DFT results

Task: estimate the EAM (force field) result for the orthorhombic Pt<sub>2</sub>AgCu<sub>3</sub>(010) surface [Amm2] (7.4 Å thick layer).
Answer: E<sub>surf</sub> 1.87 J/m²